Simulation summary

Formula	Symmetry	Functional	Lowest intraband plasma frequency over all polarization directions [eV]	Plasma frequency maximized over polarization directions [eV]	rms group velocity of electrons at the Fermi energy [10⁵ m/s]	Resistivity scaling figure of merit ρ$_0$ × λ [10⁻¹⁶ Ω m²]	Product of bulk resistivity and mean free path along the most favourable axis [10⁻¹⁶ Ω m²]	Resistivity × electron MFP, worst axis [10⁻¹⁶ Ω m²]
Y3Pt4Si4	Immm	r2SCAN	3.16	4.11	4.07	15.5	12.4	24.3
Ta$_3$AlC$_2$	P6$_3$/mmc	r2SCAN	1.56	1.83	4.80	78.9	73.3	93.2